1. gaseous MoCl4(OMe), name: tetrachloro(methoxo)molybdenum: CCSD(T)//ωB97X-D3(BJ) (remark: not checked against measurements) IP_ad 8.50 eV, vertical electron affinity EA_v 3.11 eV, adiabatic electron affinity EA_ad 3.66 eV, anion VDE 3.90 eV
2. gaseous SeCl(NiPr2), name: chloro(diisopropylamido)selenium: CCSD(T)//ωB97X-D3(BJ) (remark: not checked against measurements; the ion is at best metastable) IP_ad 7.88 eV
3. gaseous V(SiMe3)Cl2, name: dichloro(trimethylsilyl)vanadium: ωB97M-V//ωB97X-D3(BJ) (remark: not checked against measurements) adiabatic ionisation energy to the rearranged cation 6.24 eV
4. gaseous MgPh, name: phenylmagnesium: ωB97M-V//ωB97X-D3(BJ) (remark: not checked against measurements) IP_ad 6.52 eV
5. gaseous MoCl5(OH), name: pentachloro(hydroxo)molybdenum: ωB97M-V//ωB97X-D3(BJ) (remark: not checked against measurements; unsure, as CCSD(T) disagrees) adiabatic ionisation energy to the rearranged cation 8.73 eV, anion VDE 5.08 eV
6. gaseous Cr(CO)4(NCMe), name: (acetonitrile)tetracarbonylchromium: PBE0-D3(BJ)//ωB97X-D3(BJ) (remark: not checked against measurements; the double hybrid and the other functionals disagree; a ground state's spin is unsure) IP_ad 6.68 eV
7. gaseous Cr(CO)5(CNMe), name: pentacarbonyl(methyl isocyanide)chromium: PBE0-D3(BJ)//ωB97X-D3(BJ) (remark: not checked against measurements; the double hybrid and the other functionals disagree) IP_ad 7.41 eV
8. gaseous Sc(NMe2)2, name: bis(dimethylamido)scandium: ωB97M-V//ωB97X-D3(BJ) (remark: not checked against measurements) IP_ad 5.26 eV
9. gaseous Y(OH)(OEt), name: ethoxo(hydroxo)yttrium: ωB97M-V//ωB97X-D3(BJ) (remark: not checked against measurements) IP_ad 5.45 eV
10. gaseous Mn(CO)(NH3), name: ammine(carbonyl)manganese: ωB97M-V//ωB97X-D3(BJ) (remark: not checked against measurements; spin-contaminated) IP_ad 5.41 eV
11. gaseous Co(CO)2(NO)(SMe2), name: dicarbonyl(dimethyl sulfide)(nitrosyl)cobalt: r²SCAN-D4//ωB97X-D3(BJ) (remark: not checked against measurements) IP_ad 7.46 eV, vertical electron affinity EA_v 0.41 eV, AEA (anion consists of loosely bound fragments) 0.97 eV